- ordered CsCl0.75Br0.25 in I4/mmm, #139, neutral Cs-site vacancy (next to 2 Br and 4 Cl), 32-atom cell: DFT (LDA) (remark: doubtful: the moment doesn't fit the electron count, so bands are partly filled on this k-mesh) net μ_spin per cell 0.753 μ_B, largest local magnetic moment (spin contribution) 0.119 μ_B
- CaIrInGa2Al in Pmma, #51: DFT-PBEsol formation energy per atom -0.50 eV per atom
- Y3PSe2, film with its surfaces parallel to the (10-10) planes, about 14 Å thick ({211} on the underlying cubic axes), with La for the outermost Y: MS-B86bl electron work function 2.47 eV
- RbK2I3 in P-3m1, #164, neutral Rb-site vacancy, 24-atom cell, from the pure elements: r2SCAN+D3(BJ)-ATM defect formation enthalpy ΔHf 4.87 eV